r2SCAN+D4 predicts that HgUO4 (R-3m, No. 166) has a calculated minimum direct band gap of 2.35 eV.

r2SCAN, for the best-conducting or the mean polarisation predicts that BaPt2Sb2 (C2/m, No. 12) has a lowest plasmon energy for the electric field along the most conductive direction or averaged over directions of 12.77 eV.

r2SCAN+rVV10 predicts that silver tantalate (R-3c, No. 167) has a calculated minimum direct band gap of 2.36 eV.

In the lab, Fe8N (I4/mmm) shows a density of 7.41 g/cm³ (α''). r2SCAN meta-GGA gives alpha″-Fe8N a calculated density of 7.58 g/cm3, a signed distance to the hull of all other phases (positive above) of -27 meV per atom, an atomization energy per atom of 4.74 eV per atom and a density of states at the Fermi energy of 0.36 per eV per atom.